First-principles data

| Formula | Space group | Case | Theory | Strain energy [meV atom⁻¹] | Mean in-plane stress σ$_{∥}$ (positive = tensile) [GPa] |
|---|---|---|---|---|---|
| ilmenite-type MnSnO3 | R-3 | +3% biaxial strain in the (0001) plane, other dimensions held | rigid-ion Morse (force field) | 23.49 | 9.660 |